Within LDA, the (100) surface of BaPt2Ga2 (P4/nmm) (6.7 Å film) is found to have a work function Φ of 3.39 eV.

ordered SnTe0.25S1.75 (Fmm2, #42) was studied in r2SCAN+D3(BJ), where its mh* (harmonic average over directions) equals 0.960 mₑ, its polycrystalline shear modulus in the Voigt-Reuss-Hill approximation equals 13.31 GPa, its Hill-averaged Young's modulus equals 34.29 GPa, its alloy formation enthalpy from the P42/nmc parent compounds SnS2 and SnTe2 equals 11.63 meV atom⁻¹ and its νH equals 0.288.